Computed values

Calculations on InO4Re (I4_1/a) with r2SCAN+rVV10 yield a V/N of 16.7 Å³/atom.
With DFT-r2SCAN, we obtain for H3InRb (Pm-3m) a V/N of 15.8 Å³/atom.
With r2SCAN+rVV10, we obtain for SnCSb (P-3m1) a V/N of 23.5 Å³/atom.
With r2SCAN+rVV10, we obtain for SrRuB (P4/nmm) a V/N of 23.5 Å³/atom.